DFT results

With PBEsol, we obtain for YGe$_{2}$TaO$_{8}$ (I$\bar{4}$m2, no. 119) (+1.5% [001] uniaxial strain) a mean transverse strain ε$_{trans}$ of -0.470 %.
Calculations on Bi6O8S (R-3) with rev-vdW-DF2 yield a calculated E$_{gap}$ of 1.86 eV.
Calculations on C$_{18}$H$_{10}$S$_{2}$ (P2$_{1}$/c, no. 14) with PET-OMAD-S+D3(BJ) (machine-learned potential) yield an enthalpy of formation of 0.03 eV atom⁻¹.
Calculations on TaMg$_{2}$N$_{3}$ (C2/c, no. 15) (+1.5% [010] uniaxial strain) with mBEEF yield a cell volume per atom of 12.2 Å³/atom.
Calculations on CuNa$_{4}$I$_{5}$ (R$\bar{3}$m, no. 166) with SevenNet-0 (machine-learned potential) (remark: without LO-TO splitting) yield a highest Γ-point phonon frequency of 165 cm^-1.
With LDA, we obtain for Al$_{4}$CuIr$_{3}$ (P2/m, no. 10) a near-Fermi-level density of states (DOS, window half-width ≈ 0.2 eV) of 0.350 states/eV per atom.
With HSE06, we obtain for Sn$_{3}$NiRh$_{2}$La$_{3}$ (P$\bar{6}$2m, no. 189) a near-Fermi-level density of states (DOS, window half-width ≈ 0.2 eV) of 0.417 states/eV per atom, a G$_{VRH}$ of 43.81 GPa, a VRH-averaged elastic modulus E of 114.2 GPa, an elastic constant C$_{11}$ of 144.8 GPa, an elastic constant C$_{12}$ of 66.81 GPa and an elastic constant C$_{13}$ of 72.87 GPa.
With r²SCAN, we obtain for V$_{6}$Ti$_{2}$Zr (C2/m, no. 12) (pressure: 10 GPa) a calculated E$_{gap}$ of 0.00 eV.